At the r2SCAN level, NaLaZr₂O₆ (Pmn2₁) shows a ΔE relative to R3 of -15.52 meV/atom.